Ru₂Al₃ (space group No. 139), free-standing (001) slab, 2.14 nm thick,, 15 atomic planes, Al termination top and bottom, bulk-truncated d12(Al–Ru) = 1.26 Å, 300 K, I ∥ [110]
functional: PBEsol on rescaled r2SCAN geometries
remark: not checked against measurements
ballistic conductance per width (Fermi level shifted by -0.2 eV): 16.3 G₀/nm
ballistic conductance per width (Fermi level shifted by -0.1 eV): 14.8 G₀/nm
ballistic conductance per width (Fermi level shifted by +0.1 eV): 12.7 G₀/nm
ballistic conductance per width (Fermi level shifted by +0.2 eV): 11.8 G₀/nm

Pt2Si (space group I4/mmm), free-standing 2.96 nm thick (101) film, 27 atomic layers, both faces Pt-terminated and cut 0.82 Å above the next Si layer, 300 K, current along [1-1-1]
functional: PBEsol on rescaled r2SCAN geometries
remark: not checked against measurements
ballistic conductance per width (Fermi level shifted by -0.2 eV): 17.8 G₀/nm
ballistic conductance per width (Fermi level shifted by -0.1 eV): 17.6 G₀/nm
ballistic conductance per width (Fermi level shifted by +0.1 eV): 18.4 G₀/nm
ballistic conductance per width (Fermi level shifted by +0.2 eV): 18.5 G₀/nm

Pd2Si (space group P-62m), free-standing 0.32 nm thick (11-20) film, 5 atomic layers, unlike faces with the top one Pd-terminated and cut 0.44 Å above the next Pd layer, 300 K, current along [0001]
functional: r2SCAN
remark: not checked against measurements
ballistic conductance per width (Fermi level shifted by +0.1 eV): 1.40 G₀/nm
ballistic conductance per width (Fermi level shifted by +0.2 eV): 1.83 G₀/nm

Os₂Al₃ (space group No. 139), free-standing (110) slab, 0.66 nm thick,, 3-atomic-layer film with current flowing along [11̄0] at 300 K
functional: PBEsol on rescaled r2SCAN geometries
remark: not checked against measurements
ballistic conductance per width: 7.07 G₀/nm
ballistic conductance per cross-sectional area: 0.831 ×10¹⁵ S/m²
ratio to the bulk's ballistic conductance per area: 1.44
ratio to the bulk's conductivity (at the same constant relaxation time): 0.833

Pd2Al3 (space group P-3m1), free-standing 3.1 nm thick (0001) film, 30 atomic layers, both faces Al-terminated and cut 1.02 Å above the next Pd layer, 300 K, current along [11-20]
functional: r2SCAN
remark: not checked against measurements
ballistic conductance per width: 21.0 G₀/nm
ballistic conductance per cross-sectional area: 0.526 ×10¹⁵ S/m²
ratio to the bulk's ballistic conductance per area: 0.978
ratio to the bulk's conductivity (at the same constant relaxation time): 0.906

triniobium aluminide (space group No. 223), free-standing (100) slab, 1.76 nm thick,, thickness: 13 atomic layers, termination: Al/Nb on each face, T = 300 K, J ∥ more conductive in-plane <100> axis
functional: PBEsol + non-self-consistent spin-orbit coupling on rescaled r2SCAN geometries
remark: not checked against measurements; functionals differ widely on its moments
ballistic conductance per width (Fermi level shifted by -0.2 eV): 10.2 G₀/nm
ballistic conductance per width (Fermi level shifted by -0.1 eV): 9.54 G₀/nm
ballistic conductance per width (Fermi level shifted by +0.1 eV): 10.1 G₀/nm
ballistic conductance per width (Fermi level shifted by +0.2 eV): 10.0 G₀/nm

osmium monosilicide (space group No. 221), free-standing (110) slab, 0.83 nm thick,, 4-atomic-layer film with current flowing along [001] at 300 K
functional: r2SCAN
remark: not checked against measurements
ballistic conductance per width (Fermi level shifted by -0.2 eV): 8.12 G₀/nm
ballistic conductance per width (Fermi level shifted by -0.1 eV): 7.85 G₀/nm
ballistic conductance per width (Fermi level shifted by +0.1 eV): 8.60 G₀/nm
ballistic conductance per width (Fermi level shifted by +0.2 eV): 8.35 G₀/nm

Pt₂Al₃ (space group No. 164), free-standing (101̄0) slab, 0.44 nm thick,, 4 atomic layers, Al-terminated on both sides, T = 300 K, transport along [0001]
functional: RPBE on rescaled r2SCAN geometries
remark: not checked against measurements
ballistic conductance per width (Fermi level shifted by -0.2 eV): 0.750 G₀/nm
ballistic conductance per width (Fermi level shifted by -0.1 eV): 0.606 G₀/nm
ballistic conductance per width (Fermi level shifted by +0.1 eV): 0.915 G₀/nm
ballistic conductance per width (Fermi level shifted by +0.2 eV): 0.887 G₀/nm

TiSi (space group Pnma), free-standing 1.75 nm thick (001) film, 28 atomic layers, both faces Si/Ti-terminated and cut 1.13 Å above the next Si/Ti layer, 300 K, current along [100]
functional: RPBE on rescaled r2SCAN geometries
remark: not checked against measurements
ballistic conductance per width: 4.75 G₀/nm
ballistic conductance per cross-sectional area: 0.208 ×10¹⁵ S/m²
ratio to the bulk's ballistic conductance per area: 0.857
ratio to the bulk's conductivity (at the same constant relaxation time): 0.455

nickel (space group No. 225), free-standing (111) slab, 3 nm thick,, 15-atomic-layer film with current flowing along [12̄1] at 300 K
functional: RPBE on rescaled PBEsol geometries
remark: not checked against measurements
ballistic conductance per width: 57.3 G₀/nm
ballistic conductance per cross-sectional area: 1.44 ×10¹⁵ S/m²
ratio to the bulk's ballistic conductance per area: 0.834
ratio to the bulk's conductivity (at the same constant relaxation time): 0.846
share of the ballistic conductance in the majority spin channel: 32 %

Ni2Al3 (space group P-3m1), free-standing 1 nm thick (11-20) film, 5 atomic layers, 300 K, current along [0001]
functional: r2SCAN
remark: not checked against measurements
ballistic conductance per width: 7.03 G₀/nm
ballistic conductance per cross-sectional area: 0.544 ×10¹⁵ S/m²
ratio to the bulk's ballistic conductance per area: 1.27
ratio to the bulk's conductivity (at the same constant relaxation time): 1.03

tantalum metal (space group No. 229), free-standing (111) slab, 2.96 nm thick,, 31-atomic-layer film with current flowing along [101̄] at 300 K
functional: RPBE on rescaled r2SCAN geometries
remark: not checked against measurements; functionals differ widely on its moments
ballistic conductance per width: 30.2 G₀/nm
ballistic conductance per cross-sectional area: 0.783 ×10¹⁵ S/m²
ratio to the bulk's ballistic conductance per area: 0.465
ratio to the bulk's conductivity (at the same constant relaxation time): 0.240

ruthenium metal (space group No. 194), free-standing (101̄0) slab, 1.17 nm thick,, 10 atomic planes, Ru termination top and bottom with bulk-truncated d12 = 0.78 Å, ordered Cl adsorption on the top side, coverage 8.7 atoms/nm², 300 K, I ∥ [0001]
functional: r2SCAN
remark: not checked against measurements; magnetic here, unlike the bulk, perhaps spuriously; functionals differ widely on its moments; the adsorbed atoms are so close that they probably repel and overlap
ballistic conductance per width (Fermi level shifted by -0.2 eV): 14.3 G₀/nm
ballistic conductance per width (Fermi level shifted by -0.1 eV): 13.8 G₀/nm
ballistic conductance per width (Fermi level shifted by +0.1 eV): 12.9 G₀/nm
ballistic conductance per width (Fermi level shifted by +0.2 eV): 14.7 G₀/nm

elemental silver (space group No. 225), free-standing (111) slab, 0.71 nm thick,, slab of 3 atomic layers, ordered Cl adlayer (6.9 atoms/nm²) on the top surface, 300 K, transport along [12̄1]
functional: r2SCAN
remark: not checked against measurements; the adsorbed atoms are so close that they probably repel and overlap
ballistic conductance per width: 7.14 G₀/nm
ballistic conductance per cross-sectional area: 0.778 ×10¹⁵ S/m²
ratio to the bulk's ballistic conductance per area: 0.897
ratio to the bulk's conductivity (at the same constant relaxation time): 0.596
ratio to the clean film's ballistic conductance (along the same crystal direction): 0.854

ditantalum silicide (space group No. 140), free-standing (101) slab, 1.76 nm thick,, 27 atomic planes, Ta termination top and bottom, bulk-truncated d12(Ta–Si) = 0.34 Å, 300 K, I ∥ [010]
functional: RPBE on rescaled r2SCAN geometries
remark: not checked against measurements
ballistic conductance per width: 4.49 G₀/nm
ballistic conductance per cross-sectional area: 0.196 ×10¹⁵ S/m²
ratio to the bulk's ballistic conductance per area: 0.489
ratio to the bulk's conductivity (at the same constant relaxation time): 0.180

gold (space group No. 225), free-standing (111) slab, 1.19 nm thick,, slab of 5 atomic layers, ordered N adlayer (6.8 atoms/nm²) on the top surface, 300 K, transport along [101̄]
functional: RPBE on rescaled r2SCAN geometries
remark: not checked against measurements
ballistic conductance per width: 7.95 G₀/nm
ballistic conductance per cross-sectional area: 0.509 ×10¹⁵ S/m²
ratio to the bulk's ballistic conductance per area: 0.583
ratio to the bulk's conductivity (at the same constant relaxation time): 0.381
ratio to the clean film's ballistic conductance (along the same crystal direction): 0.561

TaC (space group Fm-3m), free-standing 0.64 nm thick (111) film, 5 atomic layers, both faces Ta-terminated, 300 K, current along [10-1]
functional: RPBE on rescaled r2SCAN geometries
remark: not checked against measurements
ballistic conductance per width: 6.72 G₀/nm
ballistic conductance per cross-sectional area: 0.802 ×10¹⁵ S/m²
ratio to the bulk's ballistic conductance per area: 0.758
ratio to the bulk's conductivity (at the same constant relaxation time): 0.357

tantalum monophosphide (space group No. 109), free-standing (001) slab, 0.57 nm thick,, 4 atomic layers thick, inequivalent surfaces, Ta-terminated top covered by an ordered fluorine overlayer at 9 atoms nm⁻², T = 300 K, current ∥ the more conductive in-plane ⟨100⟩ axis
functional: PBEsol on rescaled r2SCAN geometries
remark: not checked against measurements
ballistic conductance per width: 5.62 G₀/nm
ballistic conductance per cross-sectional area: 0.769 ×10¹⁵ S/m²
ratio to the bulk's ballistic conductance per area: 15.1
ratio to the bulk's conductivity (at the same constant relaxation time): 12.3

tantalum disilicide (space group No. 180), free-standing (0001) slab, 1.75 nm thick,, 8-atomic-layer film with current flowing along [112̄0] at 300 K
functional: PBEsol on rescaled r2SCAN geometries
remark: not checked against measurements
ballistic conductance per width (Fermi level shifted by -0.2 eV): 10.1 G₀/nm
ballistic conductance per width (Fermi level shifted by -0.1 eV): 11.3 G₀/nm
ballistic conductance per width (Fermi level shifted by +0.1 eV): 10.8 G₀/nm
ballistic conductance per width (Fermi level shifted by +0.2 eV): 10.9 G₀/nm

Cu₂Al₃ (space group No. 164), free-standing (112̄0) slab, 0.82 nm thick,, 4-atomic-layer film with current flowing along [11̄00] at 300 K
functional: r2SCAN
remark: not checked against measurements
ballistic conductance per width (Fermi level shifted by -0.2 eV): 6.40 G₀/nm
ballistic conductance per width (Fermi level shifted by -0.1 eV): 5.91 G₀/nm
ballistic conductance per width (Fermi level shifted by +0.1 eV): 6.52 G₀/nm
ballistic conductance per width (Fermi level shifted by +0.2 eV): 6.71 G₀/nm

rhenium (space group No. 194), free-standing (0001) slab, 0.45 nm thick,, 2-atomic-layer film with current flowing along [112̄0] at 300 K
functional: RPBE on rescaled r2SCAN geometries
remark: not checked against measurements
ballistic conductance per width: 8.54 G₀/nm
ballistic conductance per cross-sectional area: 1.47 ×10¹⁵ S/m²
ratio to the bulk's ballistic conductance per area: 1.33
ratio to the bulk's conductivity (at the same constant relaxation time): 1.23

ditungsten nitride (space group No. 141), free-standing (101) slab, 0.38 nm thick,, [010] transport at 300 K, slab of 6 atomic layers with two tungsten-terminated surfaces, each cleaved 0.94 Å above the subsurface N/W layer
functional: PBEsol + non-self-consistent spin-orbit coupling on rescaled r2SCAN geometries
remark: not checked against measurements
ballistic conductance per width: 3.33 G₀/nm
ballistic conductance per cross-sectional area: 0.688 ×10¹⁵ S/m²
ratio to the bulk's ballistic conductance per area: 0.773
ratio to the bulk's conductivity (at the same constant relaxation time): 0.342

nickel monosilicide (space group No. 62), free-standing (001) slab, 1.11 nm thick,, 16-atomic-layer slab, both surfaces Si-terminated, unrelaxed spacing of 0.59 Å to the subsurface Ni layer, ordered O adlayer (5.9 atoms/nm²) on the top surface, T = 300 K, transport along [010]
functional: RPBE on rescaled r2SCAN geometries
remark: not checked against measurements
ballistic conductance per width (Fermi level shifted by -0.2 eV): 6.19 G₀/nm
ballistic conductance per width (Fermi level shifted by -0.1 eV): 5.65 G₀/nm
ballistic conductance per width (Fermi level shifted by +0.1 eV): 6.06 G₀/nm
ballistic conductance per width (Fermi level shifted by +0.2 eV): 5.89 G₀/nm

Al₃Ir (space group No. 194), free-standing (0001) slab, 1.16 nm thick,, atomic layers: 9, termination: Al on Al/Ir (both surfaces), as-cut outer layer spacing: 1.32 Å, temperature: 300 K, current direction: [112̄0]
functional: r2SCAN
remark: not checked against measurements; magnetic here, unlike the bulk, perhaps spuriously
ballistic conductance per width (Fermi level shifted by -0.2 eV): 6.98 G₀/nm
ballistic conductance per width (Fermi level shifted by -0.1 eV): 6.43 G₀/nm
ballistic conductance per width (Fermi level shifted by +0.1 eV): 5.48 G₀/nm
ballistic conductance per width (Fermi level shifted by +0.2 eV): 5.12 G₀/nm